Simulation summary

Task: estimate the transition-state theory on rev-vdW-DF2//r²SCAN+rVV10 (no better than guessing on published processes) result for the initial uptake of (1-ethyl-1,4-cyclohexadiene)(ethylbenzene)ruthenium after the inhibitor trimethoxy(propyl)silane (100 Pa; a full layer wherever it stays) on pristine TiN(100) against an amorphous SiO₂ surface carrying 4.1 OH groups per nm² (p_precursor = 10 Pa) (remark: this method missed its lab check on sticking probabilities; first steps on ideal surfaces, not a film's selectivity; one patch of a glass that a learned potential made; the limits are for a further step that takes 1 s or no time; the reference surface relaxed to a lower form; the slab has a lower form; this approach missed its lab check on selectivity; uptake on SiO2 is rough; uptake on TiN(100) may be too low).
Answer: lower limit of log10 of the uptake rate on TiN(100) over that on SiO2 (150 °C) -10.2, lower limit of log10 of the uptake rate on TiN(100) over that on SiO2 (250 °C) -8.2, lower limit of log10 of the uptake rate on TiN(100) over that on SiO2 (350 °C) -6.7, upper limit of log10 of the uptake rate on TiN(100) over that on SiO2 (150 °C) -4.1, upper limit of log10 of the uptake rate on TiN(100) over that on SiO2 (250 °C) -0.4 and upper limit of log10 of the uptake rate on TiN(100) over that on SiO2 (350 °C) 0.4